the scandium cobalt gallium germanide Sc3CoGa3Ge2 (P-62m, hexagonal) was studied in PBEsol, where its ΔEf equals -0.74 eV per atom.